First-principles data

isolated C atom on unsupported monolayer WSe2 (1H phase) with one upper-surface Se vacancy, where it lands from above; r2SCAN+rVV10; frozen-sheet ν̃_harm of the highest guest mode: 638 1/cm; 2nd highest harmonic vibrational frequency of the guest (sheet fixed): 633 1/cm; harmonic vib. freq. of the guest (3rd highest, fixed host): 579 1/cm
one Si guest atom on free-standing monolayer 1H-MoS2 with a top-and-bottom pair of V_S (closest possible), TS geometry for crossing the membrane; r2SCAN+rVV10 (remark: bonds of the sheet break open; within the noise); 3rd highest normal-mode wavenumber of the guest with the substrate frozen, imaginary modes negative: -67 1/cm